Simulation summary

According to r2SCAN meta-GGA, Cd6MnNi (P4/mmm, no. 123) has a net magnetic moment μ of 0.47 Bohr magnetons per atom.
At the SG4 level, the (100) surface of Ga2STe2 (Imm2, no. 44) (12.3 Å film) shows an IP of 5.40 eV.